Calculated properties

outward diffusion of O at the TiN(100) surface, the most weakly bound atom of an adsorbed layer of 5.6 O atoms/nm² (4 per cell), with the others left on the surface, from its most stable site up to 2.15 Å deep to that on the surface; RPBE + harmonic transition-state theory on rescaled rev-vdW-DF2 geometries and vibrations (remark: not checked against measurements; a host atom moved far off its site; a lower route may have been missed); log₁₀ rate constant (s⁻¹) at 200 °C: 11.3; log₁₀ rate constant (s⁻¹) at 300 °C: 11.5; log₁₀ rate constant (s⁻¹) at 400 °C: 11.7
a-InZnO (In:Zn = 1:1), O atom (bonded to 2 In and 1 Zn at 1.98 to 2.06 Å), non-defective cell, melt-quench realization 7; HSE06 on r2SCAN geometries (remark: such values missed their lab check; a learned potential made the glass); ¹⁷O C_Q: 5.66 MHz
SiMe3Cl adsorbed on hydroxylated monoclinic ZrO2(001), with 7.5 bridging OH per nm², molecularly adsorbed at 0.93 per nm²; rev-vdW-DF2//r2SCAN+rVV10 (remark: not checked against measurements; at best metastable, as a reacted form is lower in r2SCAN+rVV10); adsorption energy, defined as E(adsorbate/surface) − E(surface) − E(free adsorbate): -0.54 eV
amorphous In-Ga-Zn-O (In:Ga:Zn = 2:1:3), O atom (neighbours Zn at 1.94 Å (which has 5 O), Zn at 1.95 Å (4 O), Zn at 1.98 Å (4 O), Ga at 2.24 Å (5 O)), quenched structure 5, no defects, broadening of 1 eV, energy axis shifted so the ZnO peak matches experiment; r2SCAN with half a core hole (remark: such values missed their lab check; a learned potential made the glass); O K-edge absorption threshold (taken at a cross-section of 0.25 Mb): 532.11 eV; absorption-weighted mean photon energy ⟨E⟩ at the O K edge from 528 to 548 eV: 538.84 eV; O K-edge NEXAFS peak position (1st of 2): 534.9 eV; O K-edge absorption peak energy (2nd of 2 peaks): 542.7 eV
amorphous InGaZnO4 with 6.9 OH/nm², band of the antisymmetric deformation of CH3 bonded to C (mixed with the scissor of CH2 bonded to C and N; 4 modes per cell) at the reacting site before the step O-SiH2(NEt2)* + H2O → O-SiH2(OH)* + HNEt2 (earlier: SiH2(NEt2)2 binds at O-H and loses NEt2 as HNEt2), cell area 1.2 nm²; r2SCAN+rVV10 (remark: not checked against measurements; one small patch, and a learned potential made the glass); IR intensity per cell with the field normal to the surface: 6.9 km/mol
SiH3(NMe2) adsorbed on GaAs(100)-(2×2), ending in As-S pairs, molecularly adsorbed at 0.78 per nm²; r2SCAN+rVV10; net Bader charge of the adsorbate: 0.04 e; vacuum energy level shift on adsorption: -0.49 eV
amorphous In-Ga-Zn oxide (In:Ga:Zn = 1:3:2), O atom (bonded to 1 Ga and 2 Zn; to 1 In, 1 Ga and 2 Zn without the defect; 1.90 Å from the defect) at an O vacancy with one H 3.9 Å away (charge -1; as H on metal; the missing O was bonded to 2 Ga and 1 Zn; the metals nearest to the vacant site are Zn at 1.2 Å, Ga at 1.8 Å, Ga at 2.2 Å, Zn at 3.1 Å and Zn at 3.6 Å); DFT-r2SCAN (remark: not checked against measurements; a learned potential made the glass; metals trap two of the electrons, and in HSE06 such forms are almost never as stable as charge +1; includes a lasting rearrangement of the glass; without the cell's charged background, about 0.2 eV higher per unit of positive charge; with the core hole its sign may differ); O 1s XPS binding energy shift (initial-state approximation) referenced to the mean of all O sites in the defect-free film: -0.23 eV; initial-state chemical shift of the O 1s XPS binding energy from the same atom's defect-free value: 0.01 eV
amorphous HfO2 with 6.7 OH groups/nm², O atom (bonded to S; accepting an H bond from O) of intact adsorbed SO2, adsorbate coverage of 0.84 per nm²; HSE06 ΔSCF on r2SCAN+rVV10 geometries (remark: not checked against measurements; one small patch, and a learned potential made the glass); chemical shift ΔEb of the oxygen 1s binding energy relative to oxygen bonded to sulfur in SO2 vapour: -4.24 eV
cleavage of HCHO* into HCO* and H* on the (0001) face of ruthenium predosed with 1.9 chd per square nanometre, 1.59 nm² cell, chd: 1,3-cyclohexadiene; RPBE//rev-vdW-DF2; activation energy (Ea) relative to the adsorbed reactant state: 0.05 eV
the reaction HCOOH* → CHOH* + O* on Rh(111) precovered with 1.9 (Cp) per nm², 1.57 nm² cell; harmonic transition-state theory on RPBE//rev-vdW-DF2; log10 of the reverse rate constant in s⁻¹ at 300 °C, per site at unit coverages: 6.6
the reaction (CH3)3CNH2* → CH3C(CH2)(CH3)NH2* + H* on Mo(110) precovered with 2.3 (Cp) per nm², 1.75 nm² cell; harmonic transition-state theory on rev-vdW-DF2 (remark: this method missed its lab check on clean surfaces' barriers; may be too fast, as any rise to the separated fragments isn't counted); lg(k_fwd/s⁻¹) at 200 °C: 6.2; lg(k_fwd/s⁻¹) at 300 °C: 7.3; lg(k_fwd/s⁻¹) at 400 °C: 8.1
beta-gallia, pair made of a beryllium substitutional on gallium and a sulfur substitutional on oxygen (BeGa–SO), charge state -1, occupying a 4-coordinated Ga site and a 3-coordinated O site, Cs point symmetry; DFT-r2SCAN; mean separation of the defect's beryllium atom from 3 neighbouring oxygen atoms: 1.640 Å; total spin magnetic moment: 0 Bohr magnetons